Simulation summary

[RPBE//rev-vdW-DF2] the reaction SiCl2F2* → SiClF2* + Cl* on Ni-terminated δ-Ni2Si(100) (axes b < a < c) (remark: the reactant is unbound in this method, so this means little): activation energy from the adsorbed reactant = 0.35 eV
[r2SCAN+rVV10] pristine W(110), Cl atom (bonded to Mo, and to 3 W of the surface; one of 2 alike) of intact adsorbed MoCl5, surface coverage 0.88 nm⁻² (remark: may be in another magnetic state; at best metastable, as a reacted form is lower): bond distance R(Cl–Mo) = 2.58 Å, minimum adsorbate–substrate bond length d(Cl–W) = 2.52 Å, maximum Cl–W bond distance to the substrate = 2.83 Å, height above the topmost non-hydrogen atom of the adsorbate-free surface = 2.1 Å
[LAK on r2SCAN geometries] amorphous In-Ga-Zn oxide (In:Ga:Zn = 2:1:1), H atom (of a hydroxyl; nearest O at 0.997 and 1.73 Å; its O has Zn at 2.06 Å (which has 5 O), Ga at 2.08 Å (5 O), In at 2.12 Å (6 O)) at interstitial H (charge +1; as a hydroxyl; nearest metals Zn at 2.5 Å, Ga at 2.5 Å, In at 2.6 Å, Ga at 2.7 Å and In at 2.8 Å) (remark: such values missed their lab check, which had only other elements; a learned potential made the glass): ²H C_Q = 0.198 MHz, asymmetry η_Q of the quadrupole coupling tensor = 0.02
[r2SCAN+rVV10] Ge(111) with a monolayer of F (one on each outermost Ge atom), etch step (*Ge)2GeF2 + HF(g) → (*Ge)GeF3 + *GeH (HF breaking the Ge-Ge back bond; once the site has reacted with 1 F2), lateral cell size: 1.25 nm² (remark: an adsorbed atom starts beneath the surface; its k-points omit Γ, so the gap may be too wide): slab valence band maximum (VBM) including surface states, relative to vacuum, before reaction = -7.59 eV, vacuum-aligned LUMO level of the starting slab = -6.09 eV
[LAK on r2SCAN geometries] amorphous InGaZnO_x (In/Ga/Zn molar ratio 1/2/1), O atom (bonded to 1 In and 2 Ga; to 1 In, 1 Ga and 1 Zn without the defect; 1.62 Å from the defect) at an O vacancy (charge +2; the missing O was bonded to 1 In and 2 Ga; nearest metals In at 1.8 Å, Ga at 2.1 Å, Ga at 2.9 Å, Zn at 3.2 Å and Ga at 3.3 Å) (remark: such values missed their lab check; a learned potential made the glass): ¹⁷O quadrupolar coupling constant C_Q = 6.20 MHz
[transition-state theory on rev-vdW-DF2//r2SCAN+rVV10] amorphous SiO2 with 4.1 OH per nm², reaction [C4H7O2]* + MoO2Cl2 → Cl* + [C4H7O2]MoO2Cl at a full inhibitor layer of butanoic acid (bound by nPrCOOH + OH* → C4H7O2* + H2O; 3.4 per nm²), less one molecule per cell,, 1.45 nm² cell, gas at 10 Pa (remark: not checked against measurements; from a constrained structure, not a true saddle; one patch of a glass that a learned potential made; the slab has a lower form; with estimated vibrations): common logarithm of the forward reaction rate coefficient (per second, from the adsorbed state) at 400 °C = 1.9
[transition-state theory on optB88-vdW//r2SCAN+rVV10 (no better than guessing on published processes)] clean C54-TiSi2(001) relative to a-SiO2 with a surface coverage of 4.1 OH nm⁻², initial uptake of (ethylcyclopentadienyl)(pyrrolyl)ruthenium with no inhibitor, at 10 Pa precursor (remark: r2SCAN+rVV10 missed its lab check on sticking probabilities; first steps on ideal surfaces, not a film's selectivity; one patch of a glass that a learned potential made; the slab has a lower form; this approach missed its lab check on selectivity; uptake on SiO2 is rough; uptake on TiSi2(001) may be too high): base-10 logarithm of the TiSi2(001)-to-SiO2 uptake rate ratio at 150 °C = 0.0, base-10 logarithm of the TiSi2(001)-to-SiO2 uptake rate ratio at 350 °C = 2.1
[HSE06 hybrid DFT] 2H-WS2 (P63/mmc), Mg on W's site: ZPL energy for hole capture by the -2 charge state = 0.95 eV, relaxation energy for hole capture in charge state -2 = 0.04 eV, emission maximum assuming radiative hole capture by a center of charge -2 = 0.92 eV, photoluminescence linewidth at 300 K for recombination of a valence-band hole with the defect in charge state -2 = 0.10 eV
[GGA-PBEsol] Ru6 cluster adsorbed on the clean (-111) surface of monoclinic HfO2, best structure from the search, no reaction with the substrate (remark: the same calculation in r2SCAN+rVV10 missed its lab check): energy per atom relative to the bulk metal = 2.40 eV, per-atom atomization energy of the supported cluster, to free atoms and the bare surface = 5.37 eV, E_4 + E_2 − E_N (adsorbed clusters, N the total number of atoms) = 4.30 eV, E_3 + E_3 − E_N (adsorbed clusters, N the total number of atoms) = 4.61 eV
[ωB97M-V/C-PCM//B3LYP-D4] aqueous hydrolysis of the silicon model compound SiH2F-SiH3 at the Si-Si bond, alternative associative route rather than the lowest found, in neat water with 3 additional explicit waters (remark: this method missed its lab check): maximum Gibbs energy rise from the reactants or any minimum to a later transition state at 25 °C = 105.3 kJ/mol
[r2SCAN+rVV10//rev-vdW-DF2] Rh(PF3)2 adsorbate on Rh(111) (remark: the same calculation in rev-vdW-DF2 missed its lab check; the slab's lower magnetic state isn't used): formation energy w.r.t. Rh(s) + HF(g) + PH3(g) + H2(g) = -5.46 eV
[scalar-relativistic r2SCAN] an isolated pair of neutral Co and Sn atoms, lowest electronic state found, the interaction energy over the bare nuclei's repulsion (remark: not checked against measurements): screening function at an interatomic distance of 0.3 Å = 0.131, screening function at an interatomic distance of 0.35 Å = 0.103, screening function at an interatomic distance of 0.4 Å = 0.0820, screening function at an interatomic distance of 0.45 Å = 0.0666, screening function at an interatomic distance of 0.5 Å = 0.0534, screening function at an interatomic distance of 0.6 Å = 0.0339
[GGA-PBEsol] F at the coincidence interface of Mo(110) with N-terminated TiN(111), one solute atom per 0.98 nm², matched at 14:13 surface cells, rotated by 0.8°, TiN strained by 0.2% and -2.7% (remark: not checked against measurements; an idealized interface, with no sites tried inside the TiN): min E_seg vs. substitutional solute in bulk Mo (E_seg < 0: segregation favored) = -2.02 eV
[r2SCAN meta-GGA] amorphous InGaZnO_x (In/Ga/Zn molar ratio 3/1/1), O atom (bonded to 2 In and 1 Ga; 2.86 Å from the defect) at an O vacancy holding one H (charge +1; as H on metal; the missing O was bonded to 3 In and 1 Ga; nearest metals Ga at 1.7 Å, In at 2.3 Å, In at 2.6 Å, In at 2.7 Å and In at 3.3 Å) (remark: such values missed their lab check; a learned potential made the glass): ¹⁷O quadrupolar coupling constant C_Q = 6.70 MHz, asymmetry η_Q of the quadrupole coupling tensor = 0.52
[r2SCAN meta-GGA] a-GaZnO (Ga:Zn = 1:2), O atom (bonded to 4 Zn; 2.98 Å from the defect) at an O vacancy (charge 0; the missing O was bonded to 1 Ga and 3 Zn; nearest metals Zn at 1.5 Å, Ga at 1.7 Å, Zn at 2.0 Å, Zn at 3.1 Å and Zn at 3.2 Å) (remark: such values missed their lab check; a learned potential made the glass): ¹⁷O quadrupolar coupling constant C_Q = 2.59 MHz, asymmetry η_Q of the quadrupole coupling tensor = 0.39
[GGA-PBEsol] PrAlO3 (perovskite), fully relaxed, R-3c, pseudocubic setting, a ≤ b ≤ c (remark: the same calculation in PBEsol on the r2SCAN+rVV10 structure missed its lab check): optical relative permittivity parallel to a = 4.65, electronic dielectric constant ε_∞ along b = 4.66, optical permittivity ε_∞ along c = 4.66